Simulation summary

We ran HSE06 on Al-site Li paired with Al-site Zn in AlN (charge 0, spin 3/2, about Cs symmetry, nucleus: N with 2 Al at 1.86 Å, 1 Li at 1.96 Å and 1 Zn at 2.04 Å, 3.46 Å from the atom with the most spin) and found that its principal component of A(¹⁴N) with the smallest absolute value is -4.53 MHz, its ¹⁴N A-tensor eigenvalue of intermediate magnitude is -5.04 MHz, its largest-magnitude principal value of the ¹⁴N hyperfine tensor is 27.3 MHz and its core polarisation term of the ¹⁴N isotropic HFCC is -11.1 MHz.